First-principles data

With r²SCAN+rVV10, we obtain for a surface Co atom (bonded to 9 Co, and to C of the adsorbate; level with the adsorbate-free surface's top heavy atom; one of 3 alike) beside the adsorbed product of the step AlMe3 → AlMe2* + Me* on bare Co(0001) (coverage 1.19 per nm²) (remark: the product may have lower forms) a Co-Co bond length (min) of 2.41 Å, a largest bond length d(Co–Co) of 2.50 Å and a Co–C(ads) bond length of 2.16 Å.